| Compound | System | Theory | Remark | Result |
|---|---|---|---|---|
| amorphous In-Zn oxide (In:Zn = 5:1) | O atom (bonded to 3 In and 1 Zn; 2.91 Å from the defect) at an O vacancy holding one H (charge +1; as H on metal; the missing O was bonded to 3 In; nearest metals In at 1.9 Å, In at 2.0 Å, In at 2.1 Å, Zn at 3.5 Å and In at 3.5 Å) | DFT-r2SCAN | such values missed their lab check; a learned potential made the glass; the sign means little, as η is near 1 | ¹⁷O NMR quadrupolar coupling parameter C_Q 1.80 MHz; quadrupole asymmetry parameter η 0.91 |
| amorphous indium gallium oxide with an atomic In:Ga ratio of 1:5 | O atom (bonded to 3 Ga; 3.73 Å from the defect) at an O vacancy (charge +2; the missing O was bonded to 3 Ga; nearest metals Ga at 2.0 Å, Ga at 2.0 Å, Ga at 2.3 Å, Ga at 2.8 Å and Ga at 3.0 Å) | HSE06 on r²SCAN geometries | such values missed their lab check; a learned potential made the glass | ¹⁷O NMR quadrupolar coupling parameter C_Q 4.01 MHz |
| amorphous In-Ga-Zn oxide (In:Ga:Zn = 2:3:1) | O atom (neighbours Ga at 1.93 Å (which has 5 O), In at 2.05 Å (5 O), In at 2.15 Å (5 O); 2.51 Å from the defect) at an O vacancy with one H 2.5 Å away (charge -1; as H on metal; the missing O was bonded to 2 In, 1 Ga and 1 Zn; the metals nearest to the vacant site are In at 1.6 Å, Ga at 1.7 Å, Zn at 2.3 Å, In at 2.6 Å and In at 3.5 Å) | HSE06 on r²SCAN geometries | such values missed their lab check; a learned potential made the glass; metals trap two of the electrons, and in HSE06 such forms are almost never as stable as charge +1 | ¹⁷O NMR quadrupolar coupling parameter C_Q 5.77 MHz; quadrupole asymmetry parameter η 0.20 |
| amorphous In-Ga oxide (In:Ga = 2:1) | O atom (bonded to 2 In and 1 Ga; 2.84 Å from the defect) at an O vacancy holding two H (charge +2; as one H on metal and a hydroxyl; the missing O was bonded to 1 In and 2 Ga; nearest metals Ga at 1.8 Å, Ga at 2.0 Å, In at 2.6 Å, In at 3.3 Å and In at 3.3 Å) | HSE06 on r²SCAN geometries | such values missed their lab check; a learned potential made the glass; includes a lasting rearrangement of the glass | ¹⁷O NMR quadrupolar coupling parameter C_Q 3.56 MHz |
| a-In–Ga–Zn–O with cation ratio In:Ga:Zn = 1:4:1 | O atom (neighbours Ga at 1.86 Å (which has 5 O), Zn at 1.96 Å (4 O), Ga at 1.98 Å (5 O), Ga at 2.22 Å (4 O); 2.44 Å from the defect) at interstitial H (charge -1; as H on metal; nearest metals Ga at 1.6 Å, Zn at 2.4 Å, Ga at 2.8 Å, Zn at 2.9 Å and Ga at 3.0 Å) | DFT-r2SCAN | such values missed their lab check; a learned potential made the glass; usually not the lowest form at this charge | ¹⁷O NMR quadrupolar coupling parameter C_Q 2.81 MHz; quadrupole asymmetry parameter η 0.84 |
| amorphous In-Ga-Zn oxide (In:Ga:Zn = 3:2:1) | O atom (of a hydroxyl; neighbours Ga at 2.02 Å (which has 5 O), In at 2.17 Å (6 O), In at 2.21 Å (6 O); H at 0.994 Å; 0.99 Å from the defect) at interstitial H (charge +1; as a hydroxyl; nearest metals Ga at 2.4 Å, Ga at 2.6 Å, Ga at 2.6 Å, In at 2.6 Å and In at 2.9 Å) | LAK on r²SCAN geometries | such values missed their lab check; a learned potential made the glass | ¹⁷O NMR quadrupolar coupling parameter C_Q -4.88 MHz; quadrupole asymmetry parameter η 0.53 |
| amorphous Ga-Zn oxide (Ga:Zn = 2:1) | O atom (bonded to 2 Ga and 1 Zn; 3.55 Å from the defect) at an O vacancy (charge +2; the missing O was bonded to 2 Ga and 1 Zn; nearest metals Ga at 1.9 Å, Ga at 2.1 Å, Zn at 2.5 Å, Ga at 3.4 Å and Ga at 3.5 Å) | LAK on r²SCAN geometries | such values missed their lab check; a learned potential made the glass; the sign means little, as η is near 1 | ¹⁷O NMR quadrupolar coupling parameter C_Q -3.03 MHz |
| amorphous gallium zinc oxide with an atomic Ga:Zn ratio of 5:1 | O atom (bonded to 3 Ga; 3.25 Å from the defect) at an O vacancy with one H 3.9 Å away (charge -1; as H on metal; the missing O was bonded to 2 Ga and 2 Zn; the metals nearest to the vacant site are Ga at 1.4 Å, Ga at 1.7 Å, Ga at 2.1 Å, Ga at 3.0 Å and Ga at 3.6 Å) | LAK on r²SCAN geometries | such values missed their lab check; a learned potential made the glass; metals trap two of the electrons; the sign means little, as η is near 1 | ¹⁷O NMR quadrupolar coupling parameter C_Q -4.03 MHz |
| amorphous indium gallium oxide with an atomic In:Ga ratio of 1:2 | O atom (neighbours Ga at 1.88 Å (which has 5 O), Ga at 2.08 Å (5 O), In at 2.17 Å (5 O), In at 2.34 Å (5 O); 1.56 Å from the defect) at an O vacancy (charge +2; the missing O was bonded to 2 In and 1 Ga; nearest metals Ga at 2.0 Å, In at 2.1 Å, In at 2.5 Å, In at 3.0 Å and In at 3.2 Å) | LAK on r²SCAN geometries | such values missed their lab check; a learned potential made the glass | ¹⁷O NMR quadrupolar coupling parameter C_Q 1.49 MHz; quadrupole asymmetry parameter η 0.23 |
| a-In–Ga–Zn–O with cation ratio In:Ga:Zn = 1:2:1 | O atom (bonded to 2 In and 2 Ga at 2.01 to 2.34 Å), pristine structure from quench run 7 | r²SCAN with semicore states | such values missed their lab check; a learned potential made the glass; the sign means little, as η is near 1 | ¹⁷O NMR quadrupolar coupling parameter C_Q -1.73 MHz |
| amorphous gallium zinc oxide with an atomic Ga:Zn ratio of 1:2 | O atom (neighbours Ga at 1.86 Å (which has 4 O), Zn at 2.01 Å (3 O), Zn at 2.05 Å (4 O), Zn at 2.15 Å (4 O); 2.57 Å from the defect) at an O vacancy with one H 3.9 Å away (charge -1; as H on metal; the missing O was bonded to 1 Ga and 3 Zn; the metals nearest to the vacant site are Zn at 1.5 Å, Zn at 1.6 Å, Zn at 1.8 Å, Zn at 2.0 Å and Zn at 3.3 Å) | DFT-r2SCAN | such values missed their lab check; a learned potential made the glass; metals trap two of the electrons, and in HSE06 such forms are almost never as stable as charge +1 | ¹⁷O NMR quadrupolar coupling parameter C_Q -2.52 MHz; quadrupole asymmetry parameter η 0.22 |
| amorphous In-Ga-Zn oxide (In:Ga:Zn = 10:1:1) | O atom (bonded to 2 In and 1 Zn; to 3 In and 1 Zn without the defect; 3.35 Å from the defect) at interstitial H (charge -1; as a hydroxyl; nearest metals Ga at 2.4 Å, In at 2.6 Å, In at 2.7 Å, In at 2.7 Å and In at 3.2 Å) | HSE06 on r²SCAN geometries | such values missed their lab check; a learned potential made the glass; metals trap two of the electrons, and in HSE06 such forms are almost never as stable as charge +1; includes a lasting rearrangement of the glass | ¹⁷O NMR quadrupolar coupling parameter C_Q 5.03 MHz |